DFT results

RbNaHg2Br6 (R-3), (11-20) facet, 3.6 Å film
functional: PET-OMat-S (machine-learned potential)
remark: doubtful: the cells may differ in a second way, such as a distortion that only some of them made, so their differences needn't come from the stated change
surface energy: 0.04 J/m²

HfZr2Rh3 (Immm), (010) facet, 8.7 Å film
functional: HSE06
remark: doubtful: it includes the strain energy of another functional's geometry
surface energy: 2.17 J/m²

ilmenite-type ZnSiO3 (R-3), (11-20) surface, 7.1 Å film
functional: HSE06
surface energy: 1.12 J/m²

Zr3Ti2TaN6 (C2/m), (010) facet, 4.7 Å film
functional: r2SCAN+SOC
remark: doubtful: it includes the strain energy of another functional's geometry
surface energy: 2.70 J/m²

Hf2N (P-3m1), (10-10) surface, 16.7 Å film
functional: HSE06
remark: doubtful: it includes the strain energy of another functional's geometry
surface energy: 2.77 J/m²

PbCdSn2Te4 (C2/m), (010) facet, 4.4 Å film
functional: r2SCAN+rVV10
surface energy: 0.27 J/m²

WPtAu (P4/nmm), (100) facet, 6.9 Å film
functional: EAM (force field)
surface energy: 2.09 J/m²

TaV2W3 (P4/mmm), (101) facet, 11.8 Å film
functional: SevenNet-l3i5 (machine-learned potential)
surface energy: 3.79 J/m²